DFT results

Formula & Space group & System & Theory & Result \\
\hline
Cu6AgCo & P4/mmm & -3% biaxial strain parallel to (001) & PBE & a 3.593 angstrom; lattice parameter c 7.615 angstrom; volumetric mass density 9.255 g cm⁻³; mean nearest-neighbour distance 2.541 angstrom; min. Ag–1NN distance 2.541 angstrom; longest Ag–X distance (X = first-shell neighbor) 2.696 angstrom \\
Cd4MgO5 & I-4m2 & - & PBEsol & volumetric mass density 6.002 g cm⁻³; mean nearest-neighbour distance 2.135 angstrom; a 3.502 angstrom; lattice parameter c 24.99 angstrom; avg. NN distance at the Cd site (4 neighbors) 2.193 angstrom \\